Computed values

crystal & system & theory & remark & nuclear quadrupole coupling constant C_Q of ⁷¹Ga [MHz] & electric field gradient asymmetry parameter \\
\hline
amorphous InGaZnO4 & Ga atom (bonded to 4 O at 1.86 to 1.90 Å), defect-free, quenched sample 5 & r2SCAN & such values missed their lab check; a learned potential made the glass & -11.7 & 0.62 \\